Calculated properties

| compound | space group | case | method | remark | result | experiment |
|---|---|---|---|---|---|---|
| Al(EtCp)Cl2 adsorbed on Al-terminated Ni2Al3(10-11) | - | - | detailed balance with unit sticking on optB88-vdW//rev-vdW-DF2 | the same calculation in rev-vdW-DF2 missed its lab check on binding energies | log10 of the desorption rate constant in s⁻¹ (200 °C) -10.9; log10 of the desorption rate constant in s⁻¹ (300 °C) -6.1; log10 of the desorption rate constant in s⁻¹ (400 °C) -2.7 | - |
| Zr(OH)F₂-OZr(OH)₃ + HF + H₃O⁺ in water, first intermediate of Zr-O bond cleavage (cluster model of ZrO₂) | - | 3 further explicit waters, etchant at 1 mol/L, its parts already together, a path on which the metal first binds the new group; at this point: with the bond whole and a new group other than water on the metal | B3LYP-D4/C-PCM | - | Zr-O distance (bond to the leaving group) 1.955 Å | - |
| cubic BAs | - | H interstitial (Hᵢ), charge +1, Cs symmetry, local vibrational mode: the highest of 3, an asymmetric B-H-As stretch | r²SCAN | - | share of the mode's kinetic energy (on the defect's H) 0.98; share of the mode's kinetic energy (on a B 1.26 Å from the defect's H) 0.02; angle of the motion from a ⟨111⟩ direction (for the defect's H) 6 degrees | - |
| F-doped amorphous Ga-Zn-O (one F_O, Ga:Zn = 1:5) | - | at an O site with original bond lengths of 1.88 and 1.90 Å (Zn–O) and 1.98 Å (Ga–O) | r²SCAN | a learned potential made the glass; not checked against measurements; one site in one model | Fermi level, counted upwards from the conduction band minimum, at which the ion takes two electrons and parts into a neutral O vacancy and a distant ion (charge +1) 0.61 eV | - |
| rutile cell of 16 TiO₂ formula units in which carbon replaces 1 of the titanium atoms | - | stress-free, space group Cm, the ideal rutile cell's axes a ≤ b | PBEsol on r2SCAN+rVV10 geometries | not checked against measurements | mean Born effective charge of O along a -2.82 e; mean Born effective charge of O along b -2.81 e; mean Born effective charge of O along c -3.45 e | - |
| amorphous HfO2 on amorphous InGaZnO4 | - | O atom (bonded to 1 H at 0.98 Å, 1 Ga at 1.96 Å, 1 Zn at 1.97 Å and 1 In at 2.26 Å; bonded to the added H; 4.9 Å into the amorphous InGaZnO4 from the interface) at an O vacancy with added 2 H (charge +4; 5.5 Å into the amorphous InGaZnO4 from the interface) in a stack | HSE06 ΔSCF | atoms' shifts narrowly missed their lab check; one small model of the interface; includes a wider rearrangement of the stack; atoms move off their sites; the passivant doesn't stay bonded at the defect | core-level O 1s binding-energy shift (relative to the mean line inside the amorphous InGaZnO4 without the defect) 1.99 eV | - |
| gaseous WCl5 | - | name: tungsten pentachloride | binary-encounter-Bethe (BEB) theory on G0W0 levels//ωB97X-D3(BJ) | not checked against measurements | total electron-impact ionization cross section at 10 eV 0.0918 Å²; total electron-impact ionization cross section at 12 eV 0.483 Å²; total electron-impact ionization cross section at 15 eV 3.04 Å²; total electron-impact ionization cross section at 20 eV 8.61 Å²; total electron-impact ionization cross section at 30 eV 15.7 Å²; total electron-impact ionization cross section at 50 eV 21.0 Å² | - |
| Si | - | Cd substitutional (Cd(Si)), overall spin moment 1 μB when the defect charge is -1, 0 μB when it is -2 | DD-r2SCAN | - | transition level above valence band (-1/-2) 0.81 eV; transition level below conduction band (-1/-2) 0.34 eV | Si (Fd-3m): defect level above the valence band 0.55 eV (for Cd, double acceptor, singly charged level), defect level below the conduction band 430 meV (single crystal, for Cd, double acceptor, -/2- level, substitutional, assuming temperature-independent capture cross section, DLTS) |
| TaN | P-6m2 | cleavage along a (10-10) plane decorated with C interstitials, WC type, 2.95 C nm⁻² or 1 per 4 2D primitive cells, neutral, cut at 1.70 Å plane spacing, N/Ta terminations, C on the relaxed Ta-terminated side | r²SCAN | r2SCAN probably overstates the clean faces' magnetism | Bader charge of C -1.55 e; shortest C-Ta distance 2.026 Å; height of C above the outermost host atom -2.03 Å | - |
| F⁻ attack on an AlCl₂(H₂O)-NHAl(OH)₂(H₂O) cluster representing AlN with Al–N bond rupture in aqueous medium | - | 3 added explicit waters, c(etchant) = 1 mol/L, via initial addition of the new group to the metal | PBE0-D3(BJ)/SMD//B3LYP-D4 | this method missed its lab check; the metal has fewer neighbors than in many solids, so may react far more easily than its film; the metal may hold too few waters; ωB97M-V's barriers on metals are below measured ones; forms with a further bridge, which can be much lower, were left out | Gibbs energy barrier at 25 °C (largest rise from the reactants or any minimum reached first) 49.7 kJ/mol; log10 of the Eyring rate per bond in s⁻¹ (25 °C, 1 mol/L of etchant) 4.1 | - |
| ZnO | - | Cu-N pair (Cu(Zn)–N(O)), charge +3, spin 1/2, about Cs symmetry, nucleus: O with 1 Cu at 1.81 Å and 3 Zn at 1.96 to 2.02 Å, 2.84 Å from the atom with the most spin, mean of 2 alike | PBEsol on HSE06 geometries | may be spin-contaminated | isotropic ¹⁷O hyperfine coupling a -6.63 MHz; axial ¹⁷O hyperfine coupling b (A∥ = a + 2b) 1.42 MHz; quadrupole coupling eQVzz/h of ¹⁷O -1.93 MHz; net spin on the atom (in its Voronoi cell) -0.008 electrons | - |
| Pca2_1 Hf₀.₅Zr₀.₅O₂ (111) slab in vacuum (5 cation layers) | - | polar axis: c, cation order: alternating Hf/Zr planes, added O (as peroxide): 4 per face per 45 Å² cell | r2SCAN+rVV10 | not checked against measurements; the k-mesh can miss a band edge | ionisation energy (polarization's negative face) 7.72 eV; electron affinity (polarization's negative face) 5.31 eV; calculated band gap (counting any surface states) 2.42 eV | - |
| SiH₂Cl₂ adsorbed on a silicon-terminated NiSi₂(111) slab precovered with 15.6 nickel atoms per nm² | - | surface cell area 1.15 nm² | rev-vdW-DF2 | an adsorbed state may be short-lived; it may split as it lands | net Bader charge on the adsorbate -0.17 e; work function change on adsorption 0.25 eV; highest harmonic wavenumber of the adsorbate 1754 cm-1 | - |
| GeH₄ + Al(CH₃)₂Cl → GeH₃Cl + AlH(CH₃)₂ (gas-phase ligand exchange) | - | - | transition-state theory with Eckart tunneling on ωB97M-V//ωB97X-D3(BJ) | not checked against measurements | log10 of the reaction probability per collision (100 °C, high-pressure limit) -18.8; log10 of the reaction probability per collision (200 °C, high-pressure limit) -15.6; log10 of the reaction probability per collision (300 °C, high-pressure limit) -13.6; log10 of the reaction probability per collision (400 °C, high-pressure limit) -12.1 | - |
| α-cristobalite SiO₂(101) slab with 4.9 single Si–OH groups per square nanometer of surface | - | reaction O-SiMe2Cl* + H2O → O-SiMe2(OH)* + HCl (co-reactant's ligand exchange; following O-H* + SiMe2Cl2 → O-SiMe2Cl* + HCl; the grafted Si is bonded to one O of the surface), 1.63 nm² supercell | transition-state theory on RPBE//r2SCAN+rVV10 | r2SCAN+rVV10 missed its lab check on barriers; a higher saddle may lie on the way | log10 of the rate of crossing the barrier in s⁻¹ (from the gas at 1 Torr, per free site, 100 °C) -12.8; log10 of the rate of crossing the barrier in s⁻¹ (from the gas at 1 Torr, per free site, 200 °C) -10.0; log10 of the rate of crossing the barrier in s⁻¹ (from the gas at 1 Torr, per free site, 300 °C) -8.2; log10 of the rate of crossing the barrier in s⁻¹ (from the gas at 1 Torr, per free site, 400 °C) -6.8; log10 of the rate constant of crossing the barrier in s⁻¹ (from the adsorbed state, 100 °C) -6.1; log10 of the rate constant of crossing the barrier in s⁻¹ (from the adsorbed state, 200 °C) -2.5 | - |
| the reaction cyclo[CH2CH2CH2CH2CH2CH2]* → cyclo[CH2CH2CH2CH2CH2CH]* + H* on Al/Ru-terminated RuAl(110) | - | - | harmonic transition-state theory on r2SCAN+rVV10//rev-vdW-DF2 | the same calculation in rev-vdW-DF2 missed its lab check on barriers; the slab's lower magnetic state isn't used | log10 of the forward rate constant in s⁻¹ (200 °C) 6.8; log10 of the forward rate constant in s⁻¹ (300 °C) 7.8; log10 of the forward rate constant in s⁻¹ (400 °C) 8.6; log10 of the backward rate constant in s⁻¹ (300 °C, per site at unit coverages) 6.2; log10 of the reaction probability per collision from the gas (300 °C) -0.6 | - |